[rev-vdW-DF2] B2H6 adsorbed on bare TiN(111), ending in Ti, coverage 1.08 per nm², reacted: split into 2 × BH2 (on Ti) and 2 × H (on Ti), 4 B-H bonds opened (remark: may include a change of the slab's magnetic state): shortest adsorbate–surface B–Ti distance = 2.10 Å